Calculations on the recoil ejection of Cl from the surface of a-HfO2 with OH at 6.7 per nm², then chlorine-substituted (Cl for OH, 5.0 per nm²) (kick along the outward normal to the Cl atom, which has 3 Cl-Hf bonds to the surface and lies 2.01 Å below the highest atom, 1.19 nm² cell at 0 K, one trajectory after a recoil of 7.69 eV) with r²SCAN molecular dynamics (remark: the fragment may still share charge with the slab where its flight was stopped; a learned potential made the glass) yield a normal translational energy En of Cl at time 75.82 fs of 2.16 eV, a normal translational energy En of Cl at time 90.82 fs of 1.91 eV and a normal translational energy En of Cl at time 105.82 fs of 1.78 eV.